{"compound": "hexagonal Pr2O3", "method": "DFT-PBE", "a-axis lattice constant [Å]": 3.832, "c-axis length [Å]": 6.012, "theoretical density [g/cm3]": 7.164, "average nearest-neighbour interatomic distance [Å]": 2.376, "minimum first-shell distance around Pr [Å]": 2.306, "longest Pr bond length in the first coordination shell [Å]": 2.655, "experiment": "a = 3.86, c = 6.01 Å (D5_2 type), density 7.07 g/cm³ (hexagonal)"}
{"compound": "CoWP", "space_group": "Pnma", "system": "ε_[010] = +3%, uniaxial", "method": "DFT-PBEsol", "a-axis lattice constant [Å]": 5.662, "cell parameter along the b axis [Å]": 3.822, "c-axis length [Å]": 6.654, "theoretical density [g/cm3]": 12.62, "average nearest-neighbour interatomic distance [Å]": 2.220, "minimum first-shell distance around Co [Å]": 2.152}
{"compound": "CuNi3Fe8O16", "space_group": "C2", "method": "PBE+U", "a-axis lattice constant [Å]": 8.549, "cell parameter along the b axis [Å]": 8.459, "c-axis length [Å]": 8.557, "∠(a, c) of the conventional cell [°]": 90.10}
{"compound": "α-quartz SiO2", "space_group": "P3221", "system": "under 3 GPa", "method": "DFT (LDA)", "a-axis lattice constant [Å]": 4.748, "c-axis length [Å]": 5.288, "theoretical density [g/cm3]": 2.900, "average nearest-neighbour interatomic distance [Å]": 1.610, "minimum first-shell distance around O [Å]": 1.610, "longest O bond length in the first coordination shell [Å]": 1.618, "experiment": "SiO2 (α-quartz, P3121) at ambient pressure: a = 4.9, c = 5.397 Å (single crystal); SiO2 (β-quartz (low-temperature, trigonal), P3121) at ambient pressure: density 2.65 g/cm³ (298 K)"}
{"compound": "BaPbZr2O6", "space_group": "Pmm2", "method": "DFT-PBEsol", "a-axis lattice constant [Å]": 4.163, "cell parameter along the b axis [Å]": 8.320, "c-axis length [Å]": 4.201, "theoretical density [g/cm3]": 7.110, "average nearest-neighbour interatomic distance [Å]": 2.177}
{"compound": "Ni2AuSn", "space_group": "Fm-3m", "method": "DFT-PBEsol", "a-axis lattice constant [Å]": 6.113, "theoretical density [g/cm3]": 12.59, "average nearest-neighbour interatomic distance [Å]": 2.647}
{"compound": "NaCr2NbO6", "space_group": "R3", "method": "PBE+U", "a-axis lattice constant [Å]": 5.268, "c-axis length [Å]": 14.12}
{"compound": "CdZn3S2Se2", "space_group": "P3m1", "system": "-2.4% biaxial strain in the (0001) plane", "method": "DFT-PBE", "a-axis lattice constant [Å]": 3.921, "c-axis length [Å]": 13.53, "theoretical density [g/cm3]": 4.892, "average nearest-neighbour interatomic distance [Å]": 2.422, "minimum first-shell distance around Cd [Å]": 2.541, "longest Cd bond length in the first coordination shell [Å]": 2.594}
{"compound": "TiNiSi4", "space_group": "Amm2", "method": "DFT-PBE", "a-axis lattice constant [Å]": 3.611, "cell parameter along the b axis [Å]": 3.557, "c-axis length [Å]": 12.64, "theoretical density [g/cm3]": 4.478, "average nearest-neighbour interatomic distance [Å]": 2.466, "minimum first-shell distance around Ni [Å]": 2.440}
{"compound": "HfNbTi2O8", "space_group": "Pm", "method": "DFT-PBE", "a-axis lattice constant [Å]": 4.751, "cell parameter along the b axis [Å]": 3.068, "c-axis length [Å]": 9.513, "theoretical density [g/cm3]": 5.929, "average nearest-neighbour interatomic distance [Å]": 1.999, "∠(a, c) of the conventional cell [°]": 90.53}
{"compound": "Tm2CrB2", "space_group": "Pnma", "method": "DFT-PBE", "a-axis lattice constant [Å]": 6.785, "cell parameter along the b axis [Å]": 5.119, "c-axis length [Å]": 10.03}
{"compound": "GeHf5N8", "space_group": "I-4", "system": "under biaxial strain of +2% in the (001) plane", "method": "DFT-PBE", "a-axis lattice constant [Å]": 7.640, "c-axis length [Å]": 6.597, "theoretical density [g/cm3]": 9.291, "average nearest-neighbour interatomic distance [Å]": 1.984, "minimum first-shell distance around N [Å]": 1.917, "longest N bond length in the first coordination shell [Å]": 2.276}
{"compound": "Ba2CoSi3", "space_group": "Fddd", "method": "DFT-PBE", "a-axis lattice constant [Å]": 8.266, "cell parameter along the b axis [Å]": 14.33, "c-axis length [Å]": 20.20}
{"compound": "CdZnO2", "space_group": "Cm", "system": "under 12 GPa", "method": "DFT-PBEsol", "a-axis lattice constant [Å]": 11.98, "cell parameter along the b axis [Å]": 3.278, "c-axis length [Å]": 5.877, "theoretical density [g/cm3]": 6.904, "average nearest-neighbour interatomic distance [Å]": 1.964, "mean distance d_avg of the 4 nearest atoms from the Cd site [Å]": 2.126}
{"compound": "TaReS2Te2", "space_group": "P-6m2", "method": "PBE+D3(BJ)", "a-axis lattice constant [Å]": 3.372, "c-axis length [Å]": 12.83, "theoretical density [g/cm3]": 9.022, "average nearest-neighbour interatomic distance [Å]": 2.598}
{"compound": "Ta2Nb3N5", "space_group": "C2/m", "method": "DFT-r2SCAN", "a-axis lattice constant [Å]": 10.43, "cell parameter along the b axis [Å]": 3.063, "c-axis length [Å]": 7.670, "theoretical density [g/cm3]": 10.96, "average nearest-neighbour interatomic distance [Å]": 2.157, "∠(a, c) of the conventional cell [°]": 118.5}
{"compound": "SnGe5", "space_group": "C2/m", "system": "under biaxial strain of +0.5% in the (001) plane", "method": "DFT-PBE", "a-axis lattice constant [Å]": 13.93, "cell parameter along the b axis [Å]": 4.206, "c-axis length [Å]": 11.79, "theoretical density [g/cm3]": 5.126, "average nearest-neighbour interatomic distance [Å]": 2.524, "minimum first-shell distance around Sn [Å]": 2.650}
{"compound": "AlCu", "space_group": "P4/mmm", "system": "ε_[110] = -1.5%, uniaxial", "method": "DFT-PBEsol", "a-axis lattice constant [Å]": 2.763, "c-axis length [Å]": 3.411, "theoretical density [g/cm3]": 5.772, "average nearest-neighbour interatomic distance [Å]": 2.587, "minimum first-shell distance around Al [Å]": 2.587, "longest Al bond length in the first coordination shell [Å]": 2.763, "experiment": "unstrained AlCu (body-centered orthorhombic): density 5.13 g/cm³"}
{"compound": "KLaSn2O6", "space_group": "P4/mmm", "system": "under 5 GPa", "method": "DFT-PBE", "a-axis lattice constant [Å]": 4.049, "c-axis length [Å]": 8.177, "theoretical density [g/cm3]": 6.335, "average nearest-neighbour interatomic distance [Å]": 2.185, "minimum first-shell distance around O [Å]": 2.007, "longest O bond length in the first coordination shell [Å]": 2.081}
{"compound": "AuCuV2Se4", "space_group": "P-6m2", "system": "under 15 GPa", "method": "DFT-PBE", "a-axis lattice constant [Å]": 3.116, "c-axis length [Å]": 15.73, "theoretical density [g/cm3]": 8.516, "average nearest-neighbour interatomic distance [Å]": 2.343, "minimum first-shell distance around V [Å]": 2.394, "longest V bond length in the first coordination shell [Å]": 2.407}
{"compound": "Cs2LiLaI6", "space_group": "Fm-3m", "method": "DFT-PBE", "a-axis lattice constant [Å]": 12.32, "theoretical density [g/cm3]": 4.163, "average nearest-neighbour interatomic distance [Å]": 3.293, "experiment": "Cs2LiLaI6 (elpasolite, Fm-3m): density 4.3 g/cm³ (approximate value, Ce-doped)"}
{"compound": "HgBa2Ca2Cu3O8", "space_group": "P4/mmm", "system": "+1% biaxial strain in the (001) plane", "method": "DFT-PBE", "a-axis lattice constant [Å]": 3.941, "c-axis length [Å]": 16.20, "theoretical density [g/cm3]": 5.766, "average nearest-neighbour interatomic distance [Å]": 2.146, "minimum first-shell distance around Hg [Å]": 2.011, "longest Hg bond length in the first coordination shell [Å]": 2.011, "experiment": "unstrained HgBa2Ca2Cu3O8 (tetragonal, P4/mmm): a = 3.853, c = 15.818 Å (Tc 133 K)"}
{"compound": "Rh", "space_group": "Fm-3m", "method": "DFT-r2SCAN", "a-axis lattice constant [Å]": 3.805, "theoretical density [g/cm3]": 12.41, "average nearest-neighbour interatomic distance [Å]": 2.690, "minimum first-shell distance around Rh [Å]": 2.690, "longest Rh bond length in the first coordination shell [Å]": 2.690, "experiment": "a = 3.8 Å (fcc, 298 K), density 12.5 g/cm³ (cubic)"}
{"compound": "HfPtSe4", "space_group": "P2/m", "method": "PBE+D3(BJ)", "a-axis lattice constant [Å]": 5.881, "cell parameter along the b axis [Å]": 3.740, "c-axis length [Å]": 6.112, "theoretical density [g/cm3]": 8.522, "average nearest-neighbour interatomic distance [Å]": 2.575, "∠(a, c) of the conventional cell [°]": 92.17}